First-principles data

Q: What does DFT-LDA give for a sheet of CrS4Sb (remark: not the ground state)?
A: The density of electronic states g(E) within roughly 0.4 eV on either side of the Fermi level is 0.396 states/eV per atom, the spin polarization ratio near the Fermi energy is 59.61 % and the largest single-site spin moment (m_max) is 2.835 μB.

Task: estimate the r2SCAN meta-GGA result for Al4As3Ga4P5 [Pmm2, #25].
Answer: mean atomic volume 21 Å3/atom

Task: estimate the SevenNet-0 (machine-learned potential) result for CGa2Lu4 [I4/mmm, #139].
Answer: mean atomic volume 23 Å3/atom

Task: estimate the HSE06 hybrid DFT result for FeCo6Ga3 intermetallic [P2_1/m, #11] (-1.5% strain applied along the [100] axis).
Answer: net magnetization 1.2 μ_B/atom

Task: estimate the HSE06+BSE result for Al4CCl6O [R3m, #160].
Answer: electron–hole binding energy of the lowest direct excitonic state 1.527 eV and photon energy of the first optically allowed exciton resonance 2.038 eV

Q: What does r2SCAN meta-GGA give for MgMnCu4Al2 intermetallic [P4/mmm, #123] (remark: not the ground state)?
A: The net magnetization is 0.0 μ_B/atom.

Task: estimate the HSE06 hybrid DFT result for Cd6Pb2SSe4Te3 [Fmm2, #42].
Answer: calculated band gap 1.6 eV

Q: What does DFT (PBEsol) give for Ga5As2Sb3 [R-3m]?
A: The density of electronic states g(E) within roughly 0.2 eV on either side of the Fermi level is 0.492 states/eV per atom.

Task: estimate the DFT (PBEsol) result for IrNi5Cu4 [P4/mmm].
Answer: mean atomic volume 11 Å3/atom

Task: estimate the DFT-LDA result for NbCo3 intermetallic [I4/mmm, #139] (P = 6 GPa).
Answer: calculated band gap 0.0 eV

Task: estimate the r2SCAN meta-GGA result for magnesium cadmium yttrium silicide (MgCdY6Si4) [P4/mmm, #123].
Answer: ΔHf -0.4 eV atom⁻¹

Q: What does PET-OMat-S (machine-learned potential) give for NbCo4Ge5 [P4/mmm]?
A: The ΔHf is 0.0 eV atom⁻¹.